First-principles data

1. TiCr3 (Immm, orthorhombic): DFT-HSE06 computed band gap 0.00 eV
2. BaMnWO6 (P312, trigonal), +1% uniaxial strain parallel to [11-20]: HSEsol computed band gap 3.58 eV
3. TlLiCd3O4 (Cm, monoclinic): DD-r2SCANH+SOC computed band gap 2.62 eV
4. rock-salt tantalum monoxide: DFT (LDA) computed band gap 0.00 eV
5. CoAs2O6 (P-31m, trigonal): TPSSh (remark: not the ground state) computed band gap 2.79 eV
6. In4N2PAs (R3m, rhombohedral): DFT-HSE06 computed band gap 0.00 eV
7. ZrPt2 (Immm), on the lattice of NbPt2: DFT-r2SCAN computed band gap 0.00 eV
8. TiRh7 (Fm-3m), +1% biaxial strain in the (001) plane: DFT-r2SCAN computed band gap 0.00 eV
9. RhPt2Si (C2/m, monoclinic): DFT-HSE06 computed band gap 0.00 eV
10. LaYMo2N6 (Pm, monoclinic), -1.2% uniaxial strain parallel to [001]: mTASK computed band gap 1.80 eV
11. RbInSe (Cmcm), +2% uniaxial strain along [010]: r2SCANh computed band gap 0.55 eV
12. AlGaSb2O8 (P2, monoclinic), (001) biaxial strain, ε∥ = +1%, ε⊥ = 0: DFT-HSE06 computed band gap 3.49 eV
13. MgZnS2 (R3m, rhombohedral), -3% (0001) biaxial strain: DSH computed band gap 4.46 eV
14. CuAl3 (P21/m), on the lattice of AgAl3: DFT-HSE06 computed band gap 0.00 eV
15. Zn2NI (P63/mmc), at 0.5 GPa: DFT-HSE06 computed band gap 0.00 eV
16. AuAlS2 (R-3m, rhombohedral), (0001) biaxial strain, ε∥ = +2%, ε⊥ = 0: r2SCAN0 computed band gap 3.55 eV
17. Hg2AsI2 (P-1): DD-PBE0 computed band gap 2.25 eV
18. In5NP2As2 (R3m, rhombohedral), under 4 GPa: DFT-HSE06 computed band gap 0.00 eV
19. ZrNi2P2 (I4/mmm, tetragonal): optB86b-vdW computed band gap 0.00 eV
20. ZrAl2 (zirconium dialuminide) (P6/mmm, hexagonal), -1.5% uniaxial strain parallel to [1-100]: HSEsol computed band gap 0.00 eV; vs expt.: unstrained ZrAl2 (P63/mmc): band gap 0 eV (a metal, no gap)
21. NbNiGe (P63mc), on the lattice of ZrNiGe: DFT-HSE06 computed band gap 0.00 eV
22. BeCdSeTe (Cc, monoclinic): DFT-HSE06 computed band gap 2.59 eV
23. In2GeS (I-42d, tetragonal): DFT-HSE06 computed band gap 0.58 eV
24. GaAl4Sb5 (I-4): PBEsol+D3(BJ) computed band gap 1.04 eV; vs expt.: Al0.8Ga0.2Sb (alloy, F-43m): band gap 1.49 eV (300 K, cast ingot, p-type 8.6e17 to 2.8e18 cm-3, optical)